First-principles data

amorphous InGaZnO4 (cooled at 3 K/ps), Ga atom (bonded to 4 O; 3.40 Å from the defect) at an O vacancy (charge +2; the missing O was bonded to 1 In, 1 Ga and 1 Zn; nearest metals Ga at 2.2 Å, In at 2.3 Å, Zn at 2.3 Å, Zn at 2.7 Å and Zn at 3.2 Å); LAK on r2SCAN geometries (remark: such values missed their lab check; a learned potential made the glass; the sign means little, as η is near 1); gallium-71 quadrupolar coupling C_Q -19.3 MHz